Calculated properties

We ran OFR2 on Pd5PtP in #123 and found that its calculated band gap is 0.0 eV. When Co3WTi4 (110) in #123 (4.3 Å film) is calculated with HSE06 hybrid DFT, the density of states within about 0.2 eV of the Fermi energy is 0.543 states/eV per atom. We ran MS-B86bl on SnFe3Ge in #166 and found that its magnetic moment per atom is 1.2 μB per atom. When CoLa2SrBaTe2O12 in #146 is calculated with r²SCAN+rVV10, the largest on-site spin moment is 2.626 Bohr magnetons.